1. TiTaTe4 (C2/m): r²SCAN+rVV10 net magnetic moment 0.00 μB/atom
2. thallium manganese chromium bromide (Tl2MnCrBr6) (I4/m): r²SCAN+U+rVV10 net magnetic moment 0.00 μB/atom
3. FeCo6Rh (Amm2): DFT-r2SCAN net magnetic moment 1.88 μB/atom
4. titanium iron germanide (TiFeGe) (Pnma): DFT-r2SCAN net magnetic moment 0.68 μB/atom
5. Sc-Ti-Cu compound ScTiCu (P4/nmm): DFT-r2SCAN net magnetic moment 0.09 μB/atom
6. Bi2CrSe4 (C2/m): r²SCAN+rVV10 net magnetic moment 0.57 μB/atom
7. rubidium titanium chloride (RbTi2Cl7) (P2_1/m): r²SCAN+U+rVV10 net magnetic moment 0.00 μB/atom
8. TlCoRhSe3 (P21/m): DFT-r2SCAN net magnetic moment 0.00 μB/atom
9. mercury manganese iodide (HgMn3I8) (R-3m): r²SCAN+U+rVV10 net magnetic moment 0.00 μB/atom
10. strontium manganese scandium oxide (Sr3Mn2ScO9) (P-3m1): r²SCAN+U net magnetic moment 0.47 μB/atom
11. sodium manganese titanium sulfide (Na3Mn2TiS6) (C2/m): DFT-r2SCAN net magnetic moment 0.00 μB/atom
12. KBr2Cl4 (I-42d): r²SCAN+rVV10 net magnetic moment 0.13 μB/atom
13. TiNb2Sn (P42/mmc): DFT-r2SCAN net magnetic moment 0.32 μB/atom
14. manganese tantalum telluride (MnTaTe4) (P-3m1): r²SCAN+rVV10 net magnetic moment 0.55 μB/atom
15. RbPuCl5 (C2/c): r²SCAN+U net magnetic moment 0.57 μB/atom
16. sodium americium bromide (Na3AmBr6) (R3): r²SCAN+rVV10 net magnetic moment 0.60 μB/atom
17. Cr-Ni-Al compound CrNi5Al6 (Cmmm): DFT-r2SCAN net magnetic moment 0.00 μB/atom
18. silver manganese aluminum selenide (Ag2MnAlSe4) (I-4): r²SCAN+rVV10 net magnetic moment 0.50 μB/atom
19. lithium lanthanum plutonium selenide (Li3La2PuSe6) (C2/m): r²SCAN+rVV10 net magnetic moment 0.42 μB/atom
20. thallium copper fluoride (Tl3Cu2F7) (I4/mmm): r²SCAN+U net magnetic moment 0.00 μB/atom
21. Sc-Ni-Sn compound Sc6NiSn2 (P-62m): DFT-r2SCAN net magnetic moment 0.43 μB/atom
22. ordered Zr0.5Ti0.5Co2 (F-43m): DFT-r2SCAN net magnetic moment 0.68 μB/atom
23. Hf-Zr-Fe compound Hf3Zr4Fe2 (P-1): DFT-r2SCAN net magnetic moment 0.00 μB/atom
24. Na2PuO2Cl4 (C2/m): DFT-r2SCAN net magnetic moment 0.22 μB/atom